First-principles data

Within DFT-HSE06, a (10-10)-oriented film of tin arsenide (approximately 10 Å thick, with P on the outermost As sites) is found to have a N(E) within ~0.2 eV of E_F of 0.341 states/eV per atom.